Calculated properties

SbI3 adsorbed on bare Cu(111) (coverage 1.14 per nm², reacted: split into Sb (on Cu) and 3 × I (on Cu), 3 I-Sb bonds opened) was studied in rev-vdW-DF2, where its d_min(Sb_ads-Cu_surf) equals 2.52 Å.